Calculated properties

Formula, Space group, Method, Result
LaTc2Ge2, C2/m, r²SCAN, resistivity at 300 K 93 μΩ cm
SmMn6Ge6, P6/mmm, r²SCAN, density 7.92 g/cm³; energy above competing phases 65 meV/atom; states at Fermi level 0.29 per eV per atom